At the HSE06 level, monoclinic Sr2ZnAsSb [P2_1/m] shows a mean distance from Sr to its 2 nearest neighbours of 3.050 Å.